First-principles data

We ran r²SCAN+rVV10 on Al3Th4 (I-43d) and found that its density is 8.56 g/cm³, its energy above competing phases is 195 meV/atom, its cohesive energy is 5.35 eV/atom and its states at Fermi level is 1.05 per eV per atom.
We ran r²SCAN+rVV10 on H4Li2O6Te (C2/m) and found that its density is 3.75 g/cm³, its energy above competing phases is -8 meV/atom and its cohesive energy is 3.91 eV/atom.
We ran r²SCAN+rVV10 on CuAu-I ordered InGaAs2 (P-4m2) and found that its density is 5.50 g/cm³, its energy above competing phases is 23 meV/atom and its cohesive energy is 3.33 eV/atom.
When Al2GeNi3 (P-3m1) is calculated with r2SCAN meta-GGA, the density is 7.08 g/cm³, the energy above competing phases is 72 meV/atom, the cohesive energy is 4.64 eV/atom and the states at Fermi level is 0.32 per eV per atom.
We ran GGA-PBEsol on Ge2S5Sn (P41212) and found that its density is 3.61 g/cm³ and its energy above competing phases is 40 meV/atom.
When Al2CsLiZn10 (I4/m) is calculated with r²SCAN+rVV10, the density is 6.07 g/cm³, the energy above competing phases is 25 meV/atom, the cohesive energy is 1.96 eV/atom and the states at Fermi level is 0.24 per eV per atom.
When B2KO6TlZn2 (P-1) is calculated with r2SCAN meta-GGA, the density is 4.50 g/cm³, the energy above competing phases is 64 meV/atom and the cohesive energy is 4.91 eV/atom.
When B4F24H16Si6Ti (R3) is calculated with r²SCAN+rVV10, the density is 1.86 g/cm³, the energy above competing phases is 39 meV/atom and the cohesive energy is 4.32 eV/atom.